Calculated properties

We ran DFT-r2SCAN on a Ga atom (bonded to 4 O at 1.81 to 1.90 Å) in low-density a-InGaZnO₄ (ρ = 4.75 g/cm³) (defect-free, quenched sample 2) (remark: such values missed their lab check; a learned potential made the glass) and found that its quadrupole coupling C_Q of ⁷¹Ga is 16.3 MHz and its field-gradient asymmetry η is 0.55.
When AlHMe2 adsorbed on TiN(111), with a full layer of NH in the places of the next N (coverage 1.08 per nm², reacted: split into AlC2H6 (on N) and H (on N), 1 Al-H bond opened) is calculated with rev-vdW-DF2 (remark: not checked against measurements; an idealized termination; counts from the monomer, though the vapour can be largely dimers; other products may be lower), the reactive adsorption energy from the gas (negative if exothermic) is -1.38 eV.